First-principles data

A surface Hf atom (bonded to 6 O, and to O of the adsorbate; 1.1 Å below the adsorbate-free surface's top heavy atom) beside the adsorbed product of the step O-Hf(NEtMe)3* + H2O → O-Hf(NEtMe)2(OH)* + HNEtMe (earlier: Hf(NEtMe)4 binds at O-H and loses NEtMe as HNEtMe) on OH-terminated m-HfO$_{2}$(001) (7.6 bridging OH nm⁻²) (adsorbate coverage of 0.95 per nm²) was studied in PBEsol ΔSCF on r2SCAN+rVV10 geometries (remark: its lab check passed, but had no case like this; the product may have lower forms; less sure for a transition metal in a compound), where its Hf 4f7/2 binding energy shift relative to the substrate peak equals -0.10 eV. Within r2SCAN ΔSCF on r2SCAN+rVV10 geometries, a Hf atom (in C2H5Cl2HfO2; bonded to 2 O and 2 Cl, and to 2 O of the surface) of the adsorbed product of the step O-HfCl3* + glycol → O-HfCl2(OCH2CH2OH)* + HCl (earlier: HfCl4 binds at O-H and loses Cl as HCl) on α-cristobalite SiO2(101) with 4.9 single silanols per nm² (coverage 0.61 per nm²) (remark: not checked against measurements; the product may have lower forms; less sure for a transition metal in a compound) is found to have a ΔE$_{B}$(Hf 4f7/2) relative to Hf bound to 4 Cl in HfCl$_{4}$(g) of -1.33 eV, an initial-state term of ΔE$_{B}$(Hf 4f7/2) relative to Hf attached to 4 Cl in HfCl$_{4}$ gas of -0.75 eV and a screening contribution to the Hf 4f7/2 binding energy shift with respect to Hf bound to 4 Cl atoms in gaseous HfCl$_{4}$ of -0.58 eV.